bare Si(100), with buckled dimers (p(2×2)), one impact of a neutral 5 eV Cl atom, incident along the normal, aimed at a point 0.1 Å from the highest Si atom, on a line that passes 0.10 Å from Si at the top and 1.82 Å from Si 1.4 Å below the top, slab at 0 K, depths below the host's highest atom, negative above it by r²SCAN molecular dynamics (remark: one trajectory, not a mean) → slab KE at t = 109.2 fs 2.74 eV, slab KE at t = 148.2 fs 2.07 eV, slab KE at t = 205 fs 2.41 eV, slab KE at t = 245.8 fs 3.17 eV, slab KE at t = 269.8 fs 3.72 eV, slab KE at t = 329.8 fs 3.05 eV